{"compound": "amorphous InGaZnO4", "system": "In atom (neighbours O at 2.12, 2.17, 2.17, 2.22, 2.26 and 2.27 Å; nearest metal Ga at 2.97 Å), defect-free, quenched sample 8", "method": "LAK ΔSCF on r²SCAN geometries", "remark": "not checked against measurements; a learned potential made the glass", "core-level In 3d binding-energy shift (relative to its element's mean in the defect-free film) [eV]": 0.31}
{"compound": "amorphous InGaZnO_x (In/Ga/Zn molar ratio 4/2/3)", "system": "In atom (neighbours O at 2.05, 2.07, 2.13 and 2.14 Å; H at 2.00 Å; nearest metal In at 3.30 Å; 2.0 Å from the defect) at interstitial H (charge -1; as H on metal; nearest metals In at 2.0 Å, In at 2.0 Å, In at 2.3 Å, Zn at 3.0 Å and Zn at 3.0 Å)", "method": "r²SCAN ΔSCF", "remark": "not checked against measurements; a learned potential made the glass; usually not the lowest form at this charge; includes a lasting rearrangement of the glass; without the cell's charged background, about 0.2 eV higher per unit of positive charge", "core-level In 3d binding-energy shift (relative to its element's mean in the defect-free film) [eV]": -0.10}
{"compound": "amorphous ternary oxide containing indium and zinc in a mole ratio of 1 to 3", "system": "In atom (neighbours O at 2.13, 2.14, 2.16, 2.21, 2.22 and 2.38 Å; nearest metal Zn at 3.02 Å), sample 2, generated by quenching, no defect introduced", "method": "LAK ΔSCF on r²SCAN geometries", "remark": "not checked against measurements; a learned potential made the glass", "core-level In 3d binding-energy shift (relative to its element's mean in the defect-free film) [eV]": -0.18}
{"compound": "amorphous InGaZnO_x (In/Ga/Zn molar ratio 2/1/1)", "system": "nearest metal to an H on metal at an O vacancy holding one H (charge -1; with two electrons trapped on metals)", "method": "HSE06 ΔSCF on r²SCAN geometries", "remark": "not checked against measurements; a learned potential made the glass; without the cell's charged background, about 0.2 eV higher per unit of positive charge; most sites may ionize in a larger cell; some sites include a lasting rearrangement of the glass; most sites are probably less stable than at charge +1", "core-level In 3d binding-energy shift (relative to its element's mean in the defect-free film, mean over 4 sites where that is In) [eV]": -0.06, "core-level In 3d binding-energy shift (relative to its element's mean in the defect-free film, lowest of 4 sites where that is In) [eV]": -0.35, "core-level In 3d binding-energy shift (relative to its element's mean in the defect-free film, highest of 4 sites where that is In) [eV]": 0.16, "core-level Zn 2p binding-energy shift (relative to its element's mean in the defect-free film, mean over 6 sites where that is Zn) [eV]": 0.17, "core-level Zn 2p binding-energy shift (relative to its element's mean in the defect-free film, lowest of 6 sites where that is Zn) [eV]": -0.13, "core-level Zn 2p binding-energy shift (relative to its element's mean in the defect-free film, highest of 6 sites where that is Zn) [eV]": 0.29}
{"compound": "amorphous InGaZnO_x (In/Ga/Zn molar ratio 3/1/1)", "system": "In atom (neighbours O at 2.08, 2.08, 2.12 and 2.14 Å; H at 1.82 Å; nearest metal Zn at 3.28 Å; 1.82 Å from the defect) at an O vacancy holding one H (charge +1; as H on metal; the missing O was bonded to 3 In; nearest metals In at 2.1 Å, In at 2.1 Å, In at 2.1 Å, Ga at 3.5 Å and In at 3.8 Å)", "method": "HSE06 ΔSCF on r²SCAN geometries", "remark": "not checked against measurements; a learned potential made the glass; without the cell's charged background, about 0.2 eV higher per unit of positive charge", "core-level In 3d binding-energy shift (relative to its element's mean in the defect-free film) [eV]": 0.30}
{"compound": "amorphous InGaZnO_x (In/Ga/Zn molar ratio 3/2/1)", "system": "In atom (with a share of the trapped electrons; neighbours O at 2.04, 2.21, 2.39 and 2.39 Å; H at 1.89 Å; nearest metal Ga at 2.68 Å; 1.74 Å from the defect) at an O vacancy holding one H (charge -1; as H on metal; the missing O was bonded to 3 In and 1 Ga; nearest metals Ga at 1.6 Å, In at 1.7 Å, In at 2.3 Å, In at 2.5 Å and Ga at 3.7 Å)", "method": "HSE06 ΔSCF on r²SCAN geometries", "remark": "not checked against measurements; a learned potential made the glass; it may ionize in a larger cell; metals trap two of the electrons, and in HSE06 such forms are almost never as stable as charge +1; without the cell's charged background, about 0.2 eV higher per unit of positive charge", "core-level In 3d binding-energy shift (relative to its element's mean in the defect-free film) [eV]": -0.51}
{"compound": "amorphous In-Ga-Zn oxide (In:Ga:Zn = 1:1:2)", "system": "In atom (with a share of the trapped electrons; neighbours O at 2.10, 2.15, 2.19 and 2.31 Å; nearest metal In at 2.80 Å; 2.64 Å from the defect) at interstitial H (charge -1; as a hydroxyl; nearest metals Ga at 2.4 Å, In at 2.6 Å, Zn at 2.9 Å, Ga at 3.1 Å and Ga at 3.3 Å)", "method": "HSE06 ΔSCF on r²SCAN geometries", "remark": "not checked against measurements; a learned potential made the glass; metals trap two of the electrons, and in HSE06 such forms are almost never as stable as charge +1; includes a lasting rearrangement of the glass; without the cell's charged background, about 0.2 eV higher per unit of positive charge", "core-level In 3d binding-energy shift (relative to its element's mean in the defect-free film) [eV]": -0.43}
{"compound": "amorphous InGaZnO_x (In/Ga/Zn molar ratio 5/1/3)", "system": "In atom (neighbours O at 2.09, 2.09, 2.12, 2.17 and 2.18 Å; nearest metal Zn at 3.21 Å), sample 1, generated by quenching, no defect introduced", "method": "LAK ΔSCF on r²SCAN geometries", "remark": "not checked against measurements; a learned potential made the glass", "core-level In 3d binding-energy shift (relative to its element's mean in the defect-free film) [eV]": 0.08}